Ti2Pt [I4/mmm] by EAM (force field) => elastic stiffness coefficient c44 83.30 GPa, Hill-averaged Poisson ratio 0.408, longitudinal wave speed cL in a polycrystal 4.429 km s⁻¹, transverse wave speed cT in a polycrystalline solid 1.748 km s⁻¹, elastic-constant Debye temperature TD 229.7 K
HfZrInN [P-3m1] by MACE-MPA-0 (machine-learned potential) => elastic stiffness coefficient c44 77.74 GPa, Hill-averaged Poisson ratio 0.286, longitudinal wave speed cL in a polycrystal 5.033 km s⁻¹, transverse wave speed cT in a polycrystalline solid 2.755 km s⁻¹, elastic-constant Debye temperature TD 354.3 K
Zr2VAuN [P4/mmm] by MACE-MPA-0 (machine-learned potential) => elastic stiffness coefficient c44 64.08 GPa, Hill-averaged Poisson ratio 0.307, longitudinal wave speed cL in a polycrystal 4.939 km s⁻¹, transverse wave speed cT in a polycrystalline solid 2.605 km s⁻¹, elastic-constant Debye temperature TD 345.3 K
Li2HgPbTe4 [I-42m] by PBEsol => elastic stiffness coefficient c44 5.72 GPa, maximum zone-centre phonon frequency ω_max of the modelled cell 355.5 1/cm, Hill-averaged Poisson ratio 0.382, longitudinal wave speed cL in a polycrystal 2.441 km s⁻¹, transverse wave speed cT in a polycrystalline solid 1.069 km s⁻¹, elastic-constant Debye temperature TD 112.5 K
Lu2CuAl3 [P3m1] by MACE-MPA-0 (machine-learned potential) => elastic stiffness coefficient c44 58.37 GPa, Hill-averaged Poisson ratio 0.225, longitudinal wave speed cL in a polycrystal 4.673 km s⁻¹, transverse wave speed cT in a polycrystalline solid 2.784 km s⁻¹, elastic-constant Debye temperature TD 342.3 K
Hf3TaCN3 [P4/mmm] by MACE-MPA-0 (machine-learned potential) => elastic stiffness coefficient c44 129.5 GPa, Hill-averaged Poisson ratio 0.288, longitudinal wave speed cL in a polycrystal 6.082 km s⁻¹, transverse wave speed cT in a polycrystalline solid 3.318 km s⁻¹, elastic-constant Debye temperature TD 487.3 K
CaCd4Zn2 [I4/mmm] by MACE-MPA-0 (machine-learned potential) => elastic stiffness coefficient c44 16.14 GPa, Hill-averaged Poisson ratio 0.414
TaNbSi2P2 [P4mm] by PET-OMAD-S (machine-learned potential) => elastic stiffness coefficient c44 97.49 GPa, Hill-averaged Poisson ratio 0.232, longitudinal wave speed cL in a polycrystal 6.595 km s⁻¹, transverse wave speed cT in a polycrystalline solid 3.895 km s⁻¹, elastic-constant Debye temperature TD 523.0 K